First-principles data

Compound & System & Theory & Remark & Result \\
\hline
a shorted capacitor of tetragonal (P4mm) PbZr0.5Ti0.5O3 (001) between Pt(001) electrodes & 16 cation planes thick, ending in (Zr,Ti)O2 below and PbO above, ordered alloy, fcc Pt strained to fit the film, abrupt single-domain model, polarized toward the top interface, planes counted from the interface that the polarization points away from & r2SCAN+rVV10 & not checked against measurements & layer-projected DOS at the Fermi energy, cation layer 7 6.8e-07 per eV per cation; layer-projected DOS at the Fermi energy, cation layer 8 1.1e-07 per eV per cation; layer-projected DOS at the Fermi energy, cation layer 9 6.1e-07 per eV per cation; layer-projected DOS at the Fermi energy, cation layer 10 8.7e-07 per eV per cation; layer-projected DOS at the Fermi energy, cation layer 11 1.1e-05 per eV per cation; layer-projected DOS at the Fermi energy, cation layer 12 2.9e-05 per eV per cation \\
wurtzite-phase Al0.86B0.14N (0001) layer between two grounded Ti-terminated TiN (111) contacts & 8 cation planes, zigzag-chain alloy, strained NaCl-structure TiN electrodes, single domain, cation planes numbered from the interface behind the polarization & r2SCAN+rVV10 & not checked against measurements; an interface reacted & layer-projected DOS at the Fermi energy, cation layer 7 0.0038 per eV per cation; layer-projected DOS at the Fermi energy, cation layer 8 0.031 per eV per cation \\
wurtzite Al0.86B0.14N(0001) thin-film capacitor with its top and bottom Rh(111) electrodes shorted together & 8 cation layers, cation-ordered alloy with the minority species in zigzag chains, face-centered cubic Rh strained into lattice match with the film, sharp-interface monodomain model, layers indexed from the interface at the tail of P & r2SCAN+rVV10 & not checked against measurements & layer-projected DOS at the Fermi energy, cation layer 7 0.0051 per eV per cation; layer-projected DOS at the Fermi energy, cation layer 8 0.017 per eV per cation \\
shorted capacitor of polar (Pca21) Hf0.5Zr0.5O2 (001) on Ti-ended TiN(111) and under Pd(111) & 8 cation planes thick, ordered alloy, rock-salt TiN and fcc Pd strained to fit the film, abrupt single-domain model, polarization counted from cubic fluorite, polarized away from the top interface, planes counted from the interface that the polarization points away from & r2SCAN+rVV10 & not checked against measurements; the top electrode is strained by up to 5.4%; the film became distorted at an interface & layer-projected DOS at the Fermi energy, cation layer 7 0.035 per eV per cation; layer-projected DOS at the Fermi energy, cation layer 8 0.30 per eV per cation \\
a shorted capacitor of wurtzite Al0.67Sc0.33N (0001) between W(110) electrodes & 8 cation planes thick, ordered alloy with zigzag chains of the rarer cation, bcc W strained to fit the film, abrupt single-domain model, polarized from bottom to top, with one N moved from the film's outermost layer into the electrode at the bottom interface, one per 83 Å², neutral cell, planes counted from the interface that the polarization points away from & r2SCAN+rVV10 & not checked against measurements & layer-projected DOS at the Fermi energy, cation layer 7 0.0091 per eV per cation; layer-projected DOS at the Fermi energy, cation layer 8 0.044 per eV per cation \\
wurtzite-phase Al0.67Sc0.33N (0001) layer between two grounded Ti-terminated TiN (111) contacts & 8 cation planes thick, ordered alloy with zigzag chains of the rarer cation, rock-salt TiN strained to fit the film, abrupt single-domain model, with 1/3 H added for each outermost cation at its top interface, polarized toward the top interface, planes counted from the interface that the polarization points away from & r2SCAN+rVV10 & not checked against measurements; the electrode is strained by up to 5.6% & layer-projected DOS at the Fermi energy, cation layer 7 0.0037 per eV per cation; layer-projected DOS at the Fermi energy, cation layer 8 0.019 per eV per cation \\
wurtzite Al0.67Sc0.33N(0001) thin-film capacitor with its top and bottom Mo(110) electrodes shorted together & 8 cation planes thick, ordered alloy with zigzag chains of the rarer cation, bcc Mo strained to fit the film, abrupt single-domain model, with 1/3 N added for each outermost cation at its top interface, polarized toward the top interface, planes counted from the interface that the polarization points away from & r2SCAN+rVV10 & not checked against measurements & layer-projected DOS at the Fermi energy, cation layer 7 0.0040 per eV per cation; layer-projected DOS at the Fermi energy, cation layer 8 0.034 per eV per cation \\
wurtzite-structured Al0.86Sc0.14N(0001) thin film with nitrogen-terminated WN(0001) top and bottom electrodes shorted together & thickness 8 cation planes, zigzag-chain ordered alloy (minority cation), NiAs-type WN electrodes strained to the film's lattice, abrupt monodomain model, planes counted from the electrode P points away from & r2SCAN+rVV10 & not checked against measurements; an electrode reconstructed & layer-projected DOS at the Fermi energy, cation layer 7 0.0017 per eV per cation; layer-projected DOS at the Fermi energy, cation layer 8 0.0028 per eV per cation \\
a shorted capacitor of polar (Pca21) Hf0.5Zr0.5O2 (001) between Mo(110) electrodes & 8 cation planes thick, ordered alloy, bcc Mo strained to fit the film, single domain, polarization counted from cubic fluorite, with In in place of all the outermost cations and 1/2 O removed for each outermost cation at its top interface, polarized toward the top interface, planes counted from the interface that the polarization points away from & r2SCAN+rVV10 & not checked against measurements; an interface reacted & layer-projected DOS at the Fermi energy, cation layer 7 0.0076 per eV per cation; layer-projected DOS at the Fermi energy, cation layer 8 0.084 per eV per cation \\
short-circuited TiN(111)/Pca2_1-Hf0.5Zr0.5O2(001)/TiN(111) heterostructure with each electrode terminated by its Ti plane & 8 cation planes thick, ordered alloy, rock-salt TiN strained to fit the film, abrupt single-domain model, polarization counted from cubic fluorite, polarized from bottom to top, with one added H atom between cation planes 3 and 4 from the bottom, one per 79 Å², neutral cell, planes counted from the interface that the polarization points away from & r2SCAN+rVV10 & not checked against measurements; the film became distorted at an interface & layer-projected DOS at the Fermi energy, cation layer 7 0.094 per eV per cation; layer-projected DOS at the Fermi energy, cation layer 8 0.35 per eV per cation \\
wurtzite Al0.67Sc0.33N(0001) thin-film capacitor with its top and bottom Rh(111) electrodes shorted together & 8 cation planes thick, ordered alloy with zigzag chains of the rarer cation, fcc Rh strained to fit the film, abrupt single-domain model, polarized from bottom to top, with one N moved from the film's outermost layer into the electrode at the top interface, one per 83 Å², neutral cell, planes counted from the interface that the polarization points away from & r2SCAN+rVV10 & not checked against measurements & layer-projected DOS at the Fermi energy, cation layer 7 0.0067 per eV per cation; layer-projected DOS at the Fermi energy, cation layer 8 0.038 per eV per cation \\
a shorted capacitor of wurtzite Al0.86Sc0.14N (0001) between Ir(111) electrodes & 8 cation planes thick, ordered alloy with zigzag chains of the rarer cation, fcc Ir strained to fit the film, abrupt single-domain model, planes counted from the interface that the polarization points away from & r2SCAN+rVV10 & not checked against measurements & layer-projected DOS at the Fermi energy, cation layer 7 0.0075 per eV per cation; layer-projected DOS at the Fermi energy, cation layer 8 0.021 per eV per cation \\
short-circuited Mo(110)/HfO2(001)/Mo(110) capacitor with a polar Pca2_1 film & 8 cation planes thick, bcc Mo strained to fit the film, abrupt single-domain model, polarization counted from cubic fluorite, with 1/2 O added for each outermost cation at its top interface, polarized toward the top interface, planes counted from the interface that the polarization points away from & r2SCAN+rVV10 & not checked against measurements & layer-projected DOS at the Fermi energy, cation layer 7 0.0058 per eV per cation; layer-projected DOS at the Fermi energy, cation layer 8 0.086 per eV per cation \\